| formula | functional | remark | result |
|---|---|---|---|
| MgGa2 deposited on CdZnTe2(001) | r2SCAN with HSE06 band edges | this method failed its lab check | electron injection barrier 0.62 eV; hole injection barrier 0.86 eV |
| tetragonal ZrAl3(001)/cubic CaSe(100) interface | r2SCAN+rVV10 with HSE06 band edges | this method failed a lab check: a barrier's change between two metals on one substrate | electron injection barrier 0.94 eV; hole injection barrier 1.90 eV |
| amorphous ZrO2–crystalline Nb3ZrN4 interface, with 2 O/nm² at the interface | r2SCAN | a learned potential made the glass; this method failed its lab check | effective metal work function 4.086 eV |
| I4/mmm SrGa4(112) on P4/nmm SnO(001) | r2SCAN+rVV10 | - | shortest nearest-neighbor distance across the interface 2.76 Å; interface dipole (ID) -0.05 eV |
| P42/nmc HfO2(001) on I-4 Cu2ZnSnSe4(001) | r2SCAN+rVV10 | - | ideal work of separation 0.53 J m-2; shortest nearest-neighbor distance across the interface 2.06 Å; interface dipole (ID) -0.67 eV |
| cubic NdSe(100) on top of orthorhombic Cr3C2(101) | r2SCAN+rVV10 | - | ideal work of separation 2.51 J m-2; shortest nearest-neighbor distance across the interface 2.36 Å; work function of the film minus that of the substrate -1.93 eV |
| InAlP (In fraction 0.4375)/AlAsSb (Sb fraction 0.1875) interface, strained to GaAs (110) | HSE06 + SOC | - | electron barrier from the first layer into the second layer -0.127 eV; hole barrier from the first layer into the second layer -0.668 eV; calculated band gap of the first layer 2.196 eV; calculated band gap of the second layer 1.402 eV |
| HgMgS (Hg fraction 0.25)/HgMgS (Hg fraction 0.125) interface, strained to GaAs (001) | HSE06 + SOC | - | electron barrier from the first layer into the second layer 0.308 eV; hole barrier from the first layer into the second layer 0.227 eV; calculated band gap of the first layer 2.880 eV; calculated band gap of the second layer 3.415 eV |